Calculated properties

compound & space group & case & experimental value & method & remark & energy of formation [eV per atom] \\
\hline
TaMoSe2Te2 & P-6m2 & - & - & SCAN & doubtful: it includes the strain energy of another functional's geometry & -0.4 \\
GeSSe & P3m1, #156 & - & - & TPSS & doubtful: it includes the strain energy of another functional's geometry & -0.2 \\
Pt$_{2}$Mn$_{3}$Re$_{3}$ & Amm2, #38 & - & - & WC & doubtful: it includes the strain energy of another functional's geometry & -0.2 \\
rock-salt mercury telluride & Fm$\bar{3}$m, #225 & initial structure: rock salt & HgTe (F-43m): formation enthalpy -7.6 kcal/mol (298 K) & MACE-MPA-0 (machine-learned potential) & - & 0.0 \\